{"formula": "amorphous oxide of Ga and Zn in the atomic ratio 1:1", "case": "Zn atom (neighbours O at 1.93, 1.95 and 2.06 Å; H at 1.61 Å; nearest metal Zn at 2.58 Å; 1.61 Å from the defect) at an O vacancy holding two H (charge 0; as two H on metals; the missing O was bonded to 2 Ga and 1 Zn; nearest metals Ga at 1.7 Å, Ga at 2.9 Å, Ga at 3.1 Å, Zn at 3.6 Å and Ga at 3.7 Å)", "xc": "HSE06 ΔSCF on r2SCAN geometries", "remark": "not checked against measurements; a learned potential made the glass; includes a lasting rearrangement of the glass", "Zn 2p core-level shift (CLS) from the mean Zn binding energy in the pristine film [eV]": -0.07}
{"formula": "amorphous In-Zn oxide (In:Zn = 1:3)", "case": "Zn atom (with a share of the trapped electrons; neighbours O at 1.90 and 2.05 Å; nearest metal Zn at 2.45 Å; 1.75 Å from the defect) at an O vacancy (charge 0; the missing O was bonded to 1 In and 3 Zn; nearest metals Zn at 1.8 Å, Zn at 1.9 Å, In at 2.2 Å, Zn at 2.8 Å and Zn at 3.4 Å)", "xc": "LAK ΔSCF on r2SCAN geometries", "remark": "not checked against measurements; a learned potential made the glass", "Zn 2p core-level shift (CLS) from the mean Zn binding energy in the pristine film [eV]": 0.31}
{"formula": "a-In–Ga–Zn–O with cation ratio In:Ga:Zn = 1:2:1", "case": "Zn atom (neighbours O at 1.94, 1.95, 2.02 and 2.05 Å; nearest metal Ga at 2.97 Å; 2.21 Å from the defect) at interstitial H (charge +1; as a hydroxyl; nearest metals Zn at 2.2 Å, Zn at 2.6 Å, Ga at 2.7 Å, Ga at 2.8 Å and In at 2.9 Å)", "xc": "LAK ΔSCF on r2SCAN geometries", "remark": "not checked against measurements; a learned potential made the glass; without the cell's charged background, about 0.2 eV higher per unit of positive charge", "Zn 2p core-level shift (CLS) from the mean Zn binding energy in the pristine film [eV]": -0.04}
{"formula": "a-In–Ga–Zn–O with cation ratio In:Ga:Zn = 1:1:4", "case": "Zn atom (with a share of the trapped electrons; neighbours O at 1.95, 2.03 and 2.05 Å; nearest metal Ga at 2.41 Å; 2.92 Å from the defect) at an O vacancy holding one H (charge -1; as H on metal; the missing O was bonded to 2 Ga and 2 Zn; nearest metals Zn at 1.3 Å, Ga at 1.9 Å, Ga at 2.4 Å, Zn at 2.5 Å and Zn at 2.9 Å)", "xc": "LAK ΔSCF on r2SCAN geometries", "remark": "not checked against measurements; a learned potential made the glass; metals trap two of the electrons, and in HSE06 such forms are almost never as stable as charge +1; without the cell's charged background, about 0.2 eV higher per unit of positive charge", "Zn 2p core-level shift (CLS) from the mean Zn binding energy in the pristine film [eV]": -0.12}
{"formula": "amorphous oxide of In and Zn in the atomic ratio 1:2", "case": "Zn atom (neighbours O at 1.93, 1.96, 1.97 and 2.05 Å; nearest metal Zn at 3.08 Å; 2.43 Å from the defect) at interstitial H (charge +1; as a hydroxyl; nearest metals Zn at 2.4 Å, Zn at 2.5 Å, Zn at 2.6 Å, Zn at 2.7 Å and In at 2.7 Å)", "xc": "r2SCAN ΔSCF", "remark": "not checked against measurements; a learned potential made the glass; without the cell's charged background, about 0.2 eV higher per unit of positive charge", "Zn 2p core-level shift (CLS) from the mean Zn binding energy in the pristine film [eV]": 0.14}
{"formula": "a-In–Ga–Zn–O with cation ratio In:Ga:Zn = 5:1:6", "case": "Zn atom (neighbours O at 1.90, 1.97, 1.99 and 2.09 Å; nearest metal Ga at 2.93 Å; 3.14 Å from the defect) at interstitial H (charge +1; as a hydroxyl; nearest metals Zn at 2.4 Å, Ga at 2.6 Å, Zn at 2.6 Å, Zn at 2.7 Å and In at 2.8 Å)", "xc": "LAK ΔSCF on r2SCAN geometries", "remark": "not checked against measurements; a learned potential made the glass; without the cell's charged background, about 0.2 eV higher per unit of positive charge", "Zn 2p core-level shift (CLS) from the mean Zn binding energy in the pristine film [eV]": 0.47}